First-principles data

compound; symmetry; case; functional; remark; ionization potential [eV]
LaCoSi; P4/nmm; (100) surface, 4.1 Å film; DFT-PBE; -; 3.1
fergusonite YNbO4; C2/c; (010) surface, 10.9 Å film; DFT-PBE; -; 6.8
BiSbSe2Te; -; sheet; DFT (r2SCAN); doubtful; 5.3
geikielite (MgTiO3); R-3; (0001) surface, 13.9 Å film; HSEsol; -; 6.8
SnF2; P41212; (001) surface, 8.5 Å film; DFT (LDA); -; 5.9
PbSnS2; Amm2; 2D form, number of layers: 3; HSE06@PBE; doubtful; 3.3
VNbO4; I-4m2; (100) surface, 7.7 Å film; LDA+U; -; 5.7
Gd2O3; -; (0001) film, about 12 Å thick, with Se for the outermost O; DFT-PBEsol; -; 6.3